DFT results

HSE06 run on NaBa₃SbO₆ (R3̄c) finished: theoretical band gap E_g = 4.7 eV
HSE06 run on Na₂H₄Te₂O₇ (P1̄) finished: theoretical band gap E_g = 5.0 eV